Computed values

When TaCl5 adsorbed on a full inhibitor layer of (dimethylamino)trimethylsilane (bound by SiMe3(NMe2) + H* → SiC3H9* + C2H7N; 2.8 per nm²) on amorphous SiO2 with 4.1 OH per nm² (1.45 nm² cell, gas at 10 Pa) is calculated with transition-state theory on rev-vdW-DF2//r2SCAN+rVV10 (remark: not checked against measurements; one patch of a glass that a learned potential made; the slab has a lower form; with estimated vibrations), the log10 of the equilibrium fractional coverage of the molecular (non-dissociated) precursor state at 400 °C, ignoring its reactions is -10.2.

We ran transition-state theory on optB88-vdW//r2SCAN+rVV10 on the reaction Mo(CO)6 → Mo(CO)5* + CO* at a full inhibitor layer of 1-hexyne (bound by BuCCH → C6H9* + ½ H2; 5.9 per nm²) on Mo (110), bare (1.54 nm² slab cell, gas phase at 10 Pa) (remark: not checked against measurements; from a constrained structure, not a true saddle; with estimated vibrations) and found that its Arrhenius activation energy Ea with the adsorbed state as initial state, T = 250 °C is 5.47 eV, its lg(k/s⁻¹) for the reaction starting from the adsorbed state, 250 °C is -43.7 and its log10 of the reaction probability at 250 °C is -56.9.

When the Mo/TiN/Mo sandwich with bcc (110) leads and ~15 Å of melt-quenched TiN (average over 3 small realizations, bottom layer first, close-packed rows parallel) is calculated with DFT-r2SCAN (remark: this method missed its lab check; a learned potential made the glass), the W_sep (rigid) at the weakest rigid cut is 4.54 J m⁻² and the relaxed W_sep, weakest rigid-cut plane is 3.20 J m⁻².

When the reaction BuSH → SH* + C4H9* (BuSH = butanethiol) on Ru(0001), with a full layer of H in fcc hollows (1.01 nm² cell) is calculated with r2SCAN+rVV10 (remark: this method missed its lab check on barriers), the activation barrier relative to the adsorbed state is 1.52 eV and the transition-state energy relative to the separated reactants is 0.87 eV.

We ran transition-state theory on r2SCAN+rVV10 on the reaction Si-N + H2O → Si-OH + H-N of one molecule with one Si-N bond in a-SiOCN containing 11 at.% H (Si40O40N18C10H14 cell) (single site selected for low ETS, d(Si–N) = 1.68 Å, attacked Si bonded to 3 O + 1 N, leaving N to 1 H + 2 Si at θ = 118°, 125° from this bond) (remark: not checked against measurements; the glass is a bond-switching model; may be several orders of magnitude too high; the attacked bond doesn't fully break; no tunnelling or back reaction) and found that its common logarithm of the rate constant in s⁻¹ at T = 25 °C, given a molecule neighboring the bond is 0.8 and its log10 per-bond rate (s⁻¹, equilibrated with 1 bar of gas, 25 °C) is 0.8.

When TiN (Fm-3m, #225) (under uniaxial compression along [110], all other stress components relaxed) is calculated with DFT-r2SCAN (remark: not checked against measurements; approximate; only a few wavevectors were tested), the true stress at the onset of the first instability (soft phonon mode) is 125.9 GPa and the nominal compressive strain at the onset of instability is 19.8 %.

When electron-impact dissociative attachment of GeBr3 gas forming GeBr2 and Br⁻ is calculated with ωB97M-V//ωB97X-D3(BJ) (remark: not checked against measurements), the thermochemical threshold Eth(0 K) is -1.85 eV.

When the gas-phase reaction WF6 → WF5 + F is calculated with RPBE//PBE0-D3(BJ), the ΔH_rxn at 298 K is 495.5 kJ/mol.

We ran r2SCAN+rVV10 on an unsupported (010) nanosheet comprising 6 cationic layers of orthorhombic Pca21-HfO2 (bulk P along [001], H2O surface density of 3 per 26 Å² on each of the two faces) (remark: not checked against measurements; some molecules are loosely bound and turn easily; sensitive to the arrangement of H) and found that its average bond length d_avg in cation layer 1 counted from the side where the vacuum level is higher is 2.125 Å, its average bond length d_avg in cation layer 2 counted from the side where the vacuum level is higher is 2.131 Å, its average bond length d_avg in cation layer 3 counted from the side where the vacuum level is higher is 2.132 Å, its average bond length d_avg in cation layer 4 counted from the side where the vacuum level is higher is 2.133 Å, its average bond length d_avg in cation layer 5 counted from the side where the vacuum level is higher is 2.131 Å and its average bond length d_avg in cation layer 6 counted from the side where the vacuum level is higher is 2.125 Å.

When a substrate-free Hf0.5Zr0.5O2 film 6 cation layers thick, cut parallel to the (110) plane of the tetragonal P42/nmc crystal (hkl for a 3.6 × 3.6 × 5.2 Å cell, Hf/Zr planes alternating, 1 × (O → 2 Cl) per face per 26 Å²) is calculated with r2SCAN+rVV10 (remark: not checked against measurements; the film left that phase as it relaxed, and what it became depends on the search), the ⟨M–Cl⟩ bond length of 2-coordinated surface Cl atoms is 2.61 Å, the average Bader charge of surface Cl_2c is -0.64 e, the ⟨M–O⟩ bond length of 2-coordinated surface O atoms is 1.91 Å, the average Bader charge of surface O_2c is -1.15 e, the ⟨M–O⟩ bond length of 4-coordinated surface O atoms is 2.17 Å and the average Bader charge of surface O_4c is -1.35 e.

When the reaction Ir(CH2CHCHCH2)Cp(g) + 18 HCOOH(g) → Ir(s) + 27 CO(g) + 29/2 H2(g) + 9 H2O(g) is calculated with rev-vdW-DF2 (remark: this method missed its lab check, putting depositions too far uphill), the reaction energy from total electronic energies is 27.47 eV, the ΔrG at 200 °C, pi = 1 bar for every gas is 1.71 eV, the ΔrG at 300 °C, pi = 1 bar for every gas is -2.74 eV and the ΔrG at 400 °C, pi = 1 bar for every gas is -7.20 eV.

When a Si atom (bonded to 4 C at 1.85 to 1.91 Å; 3.6 Å from the defect's centre; 5.7 Å into the 4H-SiC from the interface at the Si face (0001) of 4H-SiC) at interstitial H (charge -1; 7.1 Å into the 4H-SiC from the interface at the C face (000-1) of 4H-SiC) in a stack of nitrided SiO2 on the (0001) and (000-1) faces of 4H-SiC is calculated with HSE06 ΔSCF (remark: atoms' shifts narrowly missed their lab check; one small model of the interface; the frozen core made Si's shifts 12% too large in test molecules), the Si 2p binding energy shift with respect to the same atom without the defect is -0.40 eV.

When the gas-phase ion-pair formation e⁻ + InEt3 → InEt2⁺ + C2H5⁻ + e⁻ is calculated with r2SCAN-D4//ωB97X-D3(BJ) (remark: not checked against measurements), the thermochemical threshold Eth(0 K) is 8.29 eV.

When lanthanum and gallium co-doped monoclinic Hf0.5Zr0.5O2 (P21/c) on 3.12% and 3.12% of cation sites respectively, with 1.56% of O sites vacant for charge compensation (zero external stress, random alloy modelled by one Hf15Zr15LaGaO63 SQS) is calculated with r2SCAN+rVV10, the monoclinic angle is 98.8 deg and the volume per cation is 34.82 Å³.

When Pt in place of one Co atom in the top plane of the ferromagnetic Co(0001) surface is calculated with BEEF-vdW on rescaled rev-vdW-DF2 geometries (remark: the same calculation in rev-vdW-DF2 missed its lab check on pure metals), the Pt_Co defect formation energy (μ_Pt from solid Pt, μ_Co from ferromagnetic bulk Co) is -0.66 eV and the segregation energy ΔE_seg referenced to a like site 4.0 Å beneath the surface (negative values favour this site) is -0.58 eV.

When cleavage of CCCCC* into CCC* and C2* on IrSi(011) terminated by Si (axis convention b < a < c) is calculated with harmonic transition-state theory on r2SCAN+rVV10//rev-vdW-DF2 (remark: the same calculation in rev-vdW-DF2 missed its lab check on barriers), the log₁₀ of the forward rate constant kf (s⁻¹) at 200 °C is -3.4, the log₁₀ of the forward rate constant kf (s⁻¹) at 300 °C is -0.7, the log₁₀ of the forward rate constant kf (s⁻¹) at 400 °C is 1.3 and the log10 kb (s⁻¹ per site, unit coverages) at 300 °C is 4.4.

We ran DFT-r2SCAN on a missing silicon atom (v_Si) in sinoite (Si2N2O) (net charge -4 e) (remark: such values missed their lab check) and found that its N 1s binding energy shift relative to defect-free bulk in the initial-state approximation (single atom 3.4 Å from the defect centre) is -4.84 eV.

When ZnO in the rock-salt structure (stress-free, space group Fm-3m, pseudocubic axes a ≤ b ≤ c, single domain at 0 K and fixed strain) is calculated with DFT (LDA) (remark: this method missed its lab check), the static relative permittivity along the a axis is 24.1, the static dielectric constant along b is 24.1 and the εc(0) is 24.1.

We ran scalar-relativistic r2SCAN on the Cd–Sb pair (neutral atoms, isolated) (lowest electronic state found, unrestricted calculation) and found that its expectation value of the S² operator with the atoms 2.4 Å apart is 0.76, its expectation value of the S² operator with the atoms 2.6 Å apart is 3.76 and its expectation value of the S² operator with the atoms 2.8 Å apart is 3.77.

When gaseous Ni(EtCp)2⁻ (rearranged, anion of: bis(ethylcyclopentadienyl)nickel) is calculated with ωB97M-V//ωB97X-D3(BJ), the ground-state multiplicity is 2.

When the reaction O-H* + HfCl4 → O-HfCl3* + HCl on a-InGaZnO4 with a surface OH coverage of 6.9 per nm² (in-plane cell area 1.16 nm²) is calculated with optB88-vdW//r2SCAN+rVV10 (remark: r2SCAN+rVV10 missed its lab check on barriers; one patch of a glass that a learned potential made; the slab has a lower form), the transition-state energy relative to the separated reactants is -1.66 eV.

When w-Ga0.75Sc0.25N:Al with Al at 33.3% of cation sites (zero external stress, random alloy modelled by one Ga20Al16Sc12N48 SQS) is calculated with r2SCAN+rVV10, the mean basal-plane Born effective charge of Ga (⊥ c) is 2.65 e, the mean c-axis Born effective charge of Ga is 2.76 e, the mean basal-plane Born effective charge of Al (⊥ c) is 2.65 e, the mean c-axis Born effective charge of Al is 2.75 e, the mean basal-plane Born effective charge of Sc (⊥ c) is 3.00 e and the mean c-axis Born effective charge of Sc is 3.30 e.

When the Cu–Xe pair (neutral atoms, isolated) (lowest electronic state found, unrestricted calculation) is calculated with scalar-relativistic r2SCAN, the expectation value of the S² operator with the atoms 2.2 Å apart is 0.76, the expectation value of the S² operator with the atoms 2.4 Å apart is 0.76 and the expectation value of the S² operator with the atoms 2.6 Å apart is 0.75.

When Ta on Cu's site in Cu (Fm-3m) (108-site supercell) is calculated with DFT-r2SCAN, the μ(Ta) is 0.00 μB.

We ran B2GP-PLYP-D3(BJ)//ωB97X-D3(BJ) on gaseous WCl2Br2 (name: dibromodichlorotungsten) (remark: the singlet is spin-contaminated, so the true gap is probably about twice this) and found that its E(singlet) − E(triplet) is 0.32 eV.

We ran transition-state theory on r2SCAN+rVV10 on the reaction O-[C3H9Si]* + Ru(EtCp)2 → O-Ru(EtCp)* + [C3H9Si]EtCp (Ru(EtCp)2 = bis(ethylcyclopentadienyl)ruthenium) at a full inhibitor layer of (dimethylamino)trimethylsilane (bound by SiMe3(NMe2) + H* → SiC3H9* + C2H7N; 3.9 per nm²) on a-Ta2O5 with a surface OH coverage of 4.7 per nm² (1.27 nm² slab cell, gas phase at 10 Pa) (remark: not checked against measurements; from a constrained structure, not a true saddle; one patch of a glass that a learned potential made; the slab has a lower form; with estimated vibrations) and found that its log10 of the reaction probability at 250 °C is -62.0.

We ran CCSD(T)//PBE0-D3(BJ) on the gas-phase reaction In(NHtBu)3 → In(NH2)(NHtBu)2 + Me2C=CH2 (remark: not checked against measurements) and found that its enthalpy of activation, ΔH‡, at T = 298 K for one step is 262.6 kJ/mol.

We ran HSE06 on r2SCAN geometries on an O atom (bonded to 1 Ga and 2 Zn; 3.18 Å from the defect) at interstitial H (charge -1; as H on metal; nearest metals Zn at 1.6 Å, Zn at 1.6 Å, Zn at 2.6 Å, Zn at 2.8 Å and Zn at 3.5 Å) in amorphous Ga-Zn oxide (Ga:Zn = 1:2) (remark: such values missed their lab check; a learned potential made the glass; usually not the lowest form at this charge; includes a lasting rearrangement of the glass; the sign means little, as η is near 1) and found that its ¹⁷O NMR quadrupolar coupling parameter C_Q is 5.42 MHz.

We ran PBE0-D3(BJ)//ωB97X-D3(BJ) on the electron-induced heterolytic cleavage MoSCl4 → MoSCl3⁺ + Cl⁻ in the gas phase (remark: not checked against measurements) and found that its thermochemical threshold Eth(0 K) is 6.88 eV.

When the aqueous cleavage of the Si-N bond of Si(OH)3-NHSiH3 (a cluster model of silicon nitride) by OH⁻ with N(CH3)4⁺ (3 further explicit waters, etchant at 1 mol/L, its parts already together, associative path) is calculated with LC-ωPBE-D3(BJ)/SMD//B3LYP-D4 (remark: this method missed its lab check), the ΔG of the reactant complex vs. separated reactants (25 °C) is -16.6 kJ/mol, the ΔG‡(TS1) vs. separated reactants (Si–O formation, 25 °C) is 35.1 kJ/mol, the ΔG(INT1, adduct) at 25 °C relative to separated reactants is 2.5 kJ/mol, the relative Gibbs energy of TS2 (hydrogen transfer, 25 °C, separated reactants as zero) is 41.7 kJ/mol, the free energy of intermediate 2 (an adduct) with respect to the isolated reactants at 25 °C is 30.7 kJ/mol and the Gibbs energy ΔG of the post-reactive complex relative to the reactants at infinite separation (25 °C) is -37.1 kJ/mol.

We ran transition-state theory on PBE0-D3(BJ) with Lindemann falloff on the gas-phase reaction AlH2(iPr-amd) → AlH(CH3CH(CH3)NC(CH2)NCH(CH3)CH3) + H2 (iPr-amd: N,N'-diisopropylacetamidinate) (remark: the same calculation in ωB97M-V missed its lab check on main-group rates) and found that its log10(k_uni/s⁻¹) at 300 °C, 100 Pa N2 buffer gas is -7.0.

We ran harmonic transition-state theory on RPBE//rev-vdW-DF2 on the reaction H2* + Cl* → HCl* + H* on Si-terminated C54-TiSi2(111) (remark: DFT didn't follow the whole path) and found that its log10 of the site-normalized forward rate constant in s⁻¹ at unit coverages, 200 °C is 0.3, its log10 of the site-normalized forward rate constant in s⁻¹ at unit coverages, 300 °C is 1.9, its log10 of the site-normalized forward rate constant in s⁻¹ at unit coverages, 400 °C is 3.0 and its log10 kb (s⁻¹ per site, unit coverages) at 300 °C is 9.1.